DFT results

Q: What does DD-PBE0 on HSE06 geometries give for C on Si's site next to interstitial K in alpha-quartz SiO2 [P3221] (charge 0, spin 1/2, about C1 symmetry, nucleus: O with 1 C at 1.31 Å and 1 Si at 1.62 Å, 1.31 Å from the atom with the most spin)?
A: The ¹⁷O isotropic hyperfine coupling constant is -73.8 MHz, the electron–nuclear dipolar coupling constant T for ¹⁷O (A∥ = A_iso + 2T) is -15.2 MHz, the ¹⁷O quadrupole coupling constant is -10.2 MHz and the Voronoi spin population of the atom is 0.086 electrons.